Calculated properties

Calculations on AlMe3 adsorbed on α-cristobalite SiO2(101) with 2.4 OSiMe3 and 2.4 OH per nm² (non-dissociative adsorption, θ = 0.61 nm⁻²) with RPBE-D3//r2SCAN+rVV10 (remark: not checked against measurements; distant slab atoms move, so it may depend on the cell's size; one of several forms of this termination; counts from the monomer, though the vapour can be largely dimers) yield an adsorption energy E_ads (negative = exothermic) of -0.66 eV.